Computed values

## N dangling bond (backed by two Si) with S in place of the N near the interface of nitrided SiO2 on Si0.75Ge0.25(110) strained to Si, 0.2 Å into the Si0.75Ge0.25 from interface 2
HSE06 hybrid DFT results
remark: one site in one model; shallow levels aren't counted
stable charge from the valence band maximum to the conduction band minimum of Si0.75Ge0.25: 0.00 e

## boron on the silicon site near the Si4O5N2/silicon(001) interface, 1.1 Å into the Si from interface 1
r2SCAN meta-GGA results
remark: one site in one model; shallow levels aren't counted
stable charge state q for EF = EV (Si): 1 e
stable defect charge at the n-type limit of the Si gap (EF = E_CBM): -1 e

## reaction Si2Cl6* → 2 SiCl3* on Co/Si-terminated CoSi(100) precovered with 0.6 iPr-dad per nm², 1.56 nm² cell, iPr-dad: 1,4-diisopropyl-1,4-diazabutadiene
harmonic transition-state theory on optB88-vdW//rev-vdW-DF2 results
remark: the same calculation in rev-vdW-DF2 missed its lab check on clean surfaces' barriers; an adsorbed state may be short-lived; the saddle is mainly another motion than the bond's breaking; may be too fast, as any rise to the separated fragments isn't counted; further bonds break past the saddle
log10(kf/s⁻¹) at 200 °C: 11.2
log10(kf/s⁻¹) at 300 °C: 11.6
log10(kf/s⁻¹) at 400 °C: 11.8

## amorphous oxide with a metal composition of In:Ga:Zn = 2:1:3, Ga atom (bonded to 4 O; 3.15 Å from the defect) at interstitial H (charge -1; as H on metal; nearest metals Ga at 1.6 Å, In at 1.9 Å, Zn at 2.7 Å, Zn at 3.0 Å and Ga at 3.2 Å)
r2SCAN meta-GGA results
remark: not checked against measurements; a learned potential made the glass; usually not the lowest form at this charge; without the cell's charged background, about 0.2 eV higher per unit of positive charge; with the core hole its sign may differ
ΔEB(Ga 1s, initial state) with respect to the pristine-film Ga average: -0.15 eV
initial-state chemical shift of the Ga 1s XPS binding energy from the same atom's defect-free value: -0.02 eV

## α-Al2O3 (space group R-3c), Cl on O's site, net spin 1 μB at charge 0 and 0 μB at charge -1
HISS + one-dimensional multiphonon theory with HSE06 coupling results
remark: one charge is never the lowest (negative U); near or past the s-wave limit, so it only shows fast capture; such values missed their lab check badly, and real capture can be far faster
direct nonradiative multiphonon electron capture cross section at room temperature, initial charge state 0: 8.3e-14 cm²

## amorphous In-Zn oxide (In:Zn = 2:1), O atom (bonded to 3 In and 1 Zn; 2.81 Å from the defect) at interstitial H (charge -1; as a hydroxyl; nearest metals Zn at 2.5 Å, In at 2.5 Å, Zn at 2.5 Å, In at 2.9 Å and Zn at 3.1 Å)
HSE06 on r2SCAN geometries results
remark: such values missed their lab check; a learned potential made the glass; it may ionize in a larger cell; metals trap two of the electrons, and in HSE06 such forms are almost never as stable as charge +1
¹⁷O QCC (C_Q): 3.44 MHz

## gaseous Hf(CF3)Cl3, name: trichloro(trifluoromethyl)hafnium
G0W0@ωB97X-D3(BJ)//ωB97X-D3(BJ) results
remark: not checked against measurements
ionisation energy of occupied level 1, counted from the highest, degenerate levels grouped: 11.6 eV
ionisation energy of occupied level 2, counted from the highest, degenerate levels grouped: 12.5 eV
ionisation energy of occupied level 3, counted from the highest, degenerate levels grouped: 12.8 eV
ionisation energy of occupied level 4, counted from the highest, degenerate levels grouped: 13.3 eV
ionisation energy of occupied level 5, counted from the highest, degenerate levels grouped: 13.9 eV
ionisation energy of occupied level 6, counted from the highest, degenerate levels grouped: 14.5 eV

## reaction Hf(N(CH3)2)4(NH2)* → Hf(HN(CH3)2)(N(CH3)2)3(NH)* on Hf/N-terminated HfN(100)
optB88-vdW//rev-vdW-DF2 results
remark: the same calculation in rev-vdW-DF2 missed its lab check
Ea from the adsorbed reactant: 1.20 eV

## the reaction Al(CH3)3* → Al(CH3)2* + CH3* on Al-terminated Al3Ta(110) precovered with 3.6 N(CH3)2 per nm², 1.4 nm² cell
rev-vdW-DF2 results
remark: the saddle has no imaginary mode on a rigid slab; the layer rearranges into a higher form than its reference, and a lower one may exist; the barrier may be too low, as DFT didn't follow the whole path; the saddle is mainly another motion than the bond's breaking
length of the breaking Al-C bond in the transition state: 3.38 Å
Bader charge on the adsorbate in the transition state (net): -0.88 e
zero-point energy correction to the forward activation energy: 0.01 eV

## β-Si3N4(0001) (NH2: 6.0 nm⁻², NH: 6.0 nm⁻²), band of the N-H stretch of hydrogen-bonded NH2 bonded to Si (the lower in wavenumber of 2 such; one mode per cell) at the reacting site before the step N-H* + N-Hf(NH2)3* → (N)2Hf(NH2)2* + NH3 (earlier: HfCl4 binds at N-H and loses Cl as HCl, then NH3 replaces the grafted group's Cl with NH2, releasing HCl (three times)), 1.5 nm² cell
GGA-PBEsol results
remark: not checked against measurements
per-cell infrared absorption intensity for light polarized normal to the surface: 37 km/mol

## ferroelectric orthorhombic HfO2, substitutional C on the O site adjacent to substitutional Si on the Hf site, charge +1, spin 1/2, on the O site with 4 Hf at a mean 2.18 Å, about C1 symmetry, nucleus: Hf with 6 O at 1.99 to 2.28 Å and 1 C at 2.35 Å, 2.35 Å from the atom with the most spin
PBEsol on HSE06 geometries results
remark: the electron may be partly the host's own
N↑ − N↓ in the atom's Voronoi cell: 0.002 electrons

## wurtzite GaN with Zn on 25% of the cation sites and Ge on 25% of the cation sites, stress-free, one quasi-random Ga24Zn12Ge12N48 cell
GGA-PBEsol results
remark: not checked against measurements
longitudinal sound velocity v33^D: 7.72 km s⁻¹

## distorted, bare (100) slab of cubic TaN, surface Ta atom (bonded to 5 N, and to S of the adsorbate; 0.7 Å below the adsorbate-free surface's top heavy atom) beside intact adsorbed thiophene, coverage 0.65 per nm²
r2SCAN+rVV10 results
remark: the thin slab distorts; the surface is metastable, as it has a lower form
shortest Ta–N bond length: 2.19 Å
longest Ta–N bond: 2.25 Å
substrate–adsorbate bond distance d(Ta–S): 2.62 Å

## ethanol adsorbed on clean Ni(100), coverage 1.04 per nm², intact
r2SCAN+rVV10 results
surface distortion energy: 0.09 eV
ΔE_def of the adsorbate: 0.06 eV
interaction energy of the strained adsorbate and surface in the distortion/interaction analysis: -1.30 eV
non-local dispersion part of the adsorption energy: -0.30 eV

## clean (110) GaP, reaction GaCl3(g) → GaCl2* + Cl* (dissociative adsorption; GaCl2 goes to the P atom and Cl to the Ga atom) at two bonded surface atoms (bare Ga and bare P), 1.25 nm² cell
r2SCAN+rVV10 results
change in the supercell dipole moment along the outward surface normal from the pre-reaction surface to the TS: -0.28 e Å
change in the outward cell dipole on forming the adsorbed products, relative to the surface before the step: -0.07 e Å

## Ti/Al(111) surface alloy with 0.25 ML Ti in the top layer
GGA-PBEsol results
remark: the added element's arrangement is assumed
WF: 4.15 eV

## unpassivated AlN(10-10) surface, reaction H2 → H* + H* (dissociative adsorption), 0.93 nm² cell
r2SCAN+rVV10 results
remark: not checked against measurements
E_ads of the unreacted molecule (negative = bound): -0.28 eV
energy of reaction, from isolated reactants to product: -1.37 eV
reaction energy relative to the separated reactants, product at the best site found: -1.70 eV

## bare CoSi2(111), ending in a Si-Co-Si trilayer, Ga atom (in a molecule with no bond to the surface; bonded to 3 C) of intact adsorbed GaEt3, coverage 0.91 per nm²
r2SCAN on r2SCAN+rVV10 geometries results
remark: at best metastable, as a reacted form is lower
ground-state Bader charge of Ga: 1.08 e

## (001)-(2×1) surface of Si with a Ge surface layer one atom thick, clean away from the reaction site, reaction B(C2H5)2* → BC2H5* + H* + C2H4(g) (β-hydride elimination; the group's β H atom goes to a surface Ge atom that is three or more bonds from its site) at the two atoms of one dimer (Ge-B(C2H5)2 and Ge-H), 2.36 nm² cell
r2SCAN+rVV10 results
remark: not checked against measurements; a spin crossing wasn't calculated; the saddle covers only part of the step
ΔE‡: 1.58 eV
reverse activation energy from the adsorbed products: 0.23 eV
overall energy barrier including desorption (largest rise from any state to a later one): 2.44 eV

## ZB GaAs, substitutional S on the As site adjacent to a H interstitial defect, charge +1, spin 1/2, about C3v symmetry, nucleus: As with 4 Ga at 2.44 to 2.45 Å, 8.52 Å from the atom with the most spin, mean of 3 alike
HSE06 hybrid DFT results
remark: this charge is never the stable one; the isotropic part lacks core polarization; in a test radical the isotropic part was over 25% off the all-electron value
arsenic-75 hyperfine tensor eigenvalue with the smallest absolute value: 17.0 MHz
intermediate-magnitude principal value of the ⁷⁵As hyperfine tensor: 17.6 MHz
largest-magnitude principal value of the ⁷⁵As hyperfine tensor: 30.9 MHz

## Al3Sc (space group Pm-3m), self-supporting film (orientation (111), thickness 0.71 nm), 3 atomic layers, 300 K, current along [1-21]
PBEsol on rescaled r2SCAN geometries results
remark: not checked against measurements; very sensitive to the Fermi level
G_ball/W: 2.51 G₀/nm
ballistic Landauer conductance per cross-sectional area G/A: 0.276 ×10¹⁵ S/m²
ballistic conductance per area normalized to the bulk value: 0.487
relative conductivity σ/σ_bulk (constant-τ approximation, same τ for both): 0.176

## Ge-I, substitutional C adjacent to substitutional N, at the measured lattice, charge -2, spin 1/2, about C1 symmetry, nucleus: N with 1 C at 1.24 Å and 1 Ge at 1.86 Å, part of the defect, 4.2 Å from the atom with the most spin
PBEsol on HSE06 geometries results
remark: probably depends on the cell's size
isotropic ¹⁴N hfcc: 1.38 MHz
¹⁴N anisotropic hyperfine constant b (A∥ = a + 2b): 0.01 MHz
N↑ − N↓ in the atom's Voronoi cell: 0.001 electrons

## adsorbate-free NiAl(110), ordered monolayer of the amine C8H19N (R-NH2 → RNH2*, R = octyl), 3.46 molecules per nm², 2 per cell
optB88-vdW on rev-vdW-DF2 geometries results
remark: this kind of calculation missed its lab check; such changes were mostly too negative; noisy by about 0.05 eV
work-function modification Δϕ due to the coating: -2.51 eV

## CHOH adsorbed on Ir(111) precovered with 3.1 acac per nm², 1.61 nm² cell, acac: acetylacetonate
RPBE//rev-vdW-DF2 results
remark: the same calculation in rev-vdW-DF2 missed its lab check on clean surfaces; the layer rearranges into a lower form than its reference; the layer has a lower arrangement that the search missed; the search may have missed a lower arrangement of the layer; the clean surface's cell may differ in width
change in E_ads with respect to the pristine surface (positive = less strongly bound): 1.44 eV

## a-InGaO (In:Ga = 1:1), O atom (of those within 4 Å) whose 1s level changes most at an O vacancy (charge +2)
LAK with a full core hole on r2SCAN geometries results
remark: such values missed their lab check; a learned potential made the glass; some sites aren't minima in HSE06; some sites include a lasting rearrangement of the glass
centroid shift of the O K-edge X-ray absorption, same atom with versus without the defect, mean over 3 sites bonded to 3 In: -0.04 eV
first-moment (centroid) shift ΔE of the O K-edge absorption versus the same atom in the defect-free host, mean for the 9 sites coordinated to 3 In and 1 Ga: -0.13 eV
centroid shift of the O K-edge X-ray absorption, same atom with versus without the defect, mean over 3 sites bonded to 4 In: -0.12 eV
first-moment (centroid) shift ΔE of the O K-edge absorption versus the same atom in the defect-free host, mean for the 9 sites coordinated to 1 In and 2 Ga: 0.05 eV

## 4H-SiC, substitutional Mg on the Si site adjacent to substitutional Sc on the Si site, 4H polytype, charge +1, spin 2, on the hexagonal site of Si and the quasi-cubic site of Si, about Cs symmetry, nucleus: C with 3 Si at 1.85 to 1.86 Å and 1 Mg at 2.15 Å, 6.63 Å from the atom with the most spin
r2SCAN on HSE06 geometries results
remark: the ground state is unsure
N↑ − N↓ in the atom's Voronoi cell: 0.384 electrons

## rutile GeO2 (space group P42/mnm), substitutional As on the Ge site adjacent to substitutional F on the O site, charge +1, spin 1/2, about Cs symmetry, nucleus: O with 2 Ge at 1.86 to 1.94 Å and 1 As at 1.94 Å, 1.94 Å from the atom with the most spin
HSE06 hybrid DFT results
remark: this charge is never the stable one
¹⁷O isotropic hyperfine coupling constant: -116 MHz
¹⁷O anisotropic HFCC A_aniso (A∥ = A_iso + 2A_aniso): -21.2 MHz
e²qQ/h for ¹⁷O: 9.00 MHz
η_EFG: 0.11
N↑ − N↓ in the atom's Voronoi cell: 0.128 electrons
s-orbital spin population in the atom's PAW sphere: 0.013 electrons

## clean Co(0001), surface Co atom (bonded to 9 Co, and to Al of the adsorbate; level with the adsorbate-free surface's top heavy atom) beside intact adsorbed AlMe2Cl, coverage 1.19 per nm²
PBEsol ΔSCF on r2SCAN+rVV10 geometries results
remark: its lab check passed, but had no case like this; partly dissociated, with a bond stretched by over 18%; at best metastable, as a reacted form is lower; about the mean of a spin-split line
Co 2p3/2 binding energy shift relative to the substrate peak: -0.15 eV

## HfZrO4 (space group Pc), substitutional Rh on the Hf site, polar orthorhombic phase, Hf and Zr in alternate (001) planes, charge +1, spin 1, about C1 symmetry, nucleus: Hf with 7 O at 2.02 to 2.40 Å, 3.43 Å from the atom with the most spin
PBEsol on HSE06 geometries results
N↑ − N↓ in the atom's Voronoi cell: 0.002 electrons

## HfS2 (space group P-3m1), 1T polytype, in tension along [0001], other stresses relaxed
rev-vdW-DF2 results
true tensile stress at 12.5% strain: 1.60 GPa
true tensile stress at 13.8% strain: 1.57 GPa
true tensile stress at 15% strain: 1.53 GPa

## gas-phase dissociative electron attachment e⁻ + AlMe2(NHtBu) → AlMe(NHtBu)⁻ + CH3
CCSD(T)//ωB97X-D3(BJ) results
remark: not checked against measurements
thermochemical threshold Eth(0 K): 2.49 eV

## gas-phase reaction Ru(OH)F4 + H2O → Ru(OH)2F3 + HF
ωB97M-V//ωB97X-D3(BJ) results
κ_Eckart at the highest TS (100 °C, quartet path): 1
κ_Eckart at the highest TS (200 °C, quartet path): 1
κ_Eckart at the highest TS (300 °C, quartet path): 1
κ_Eckart at the highest TS (400 °C, quartet path): 1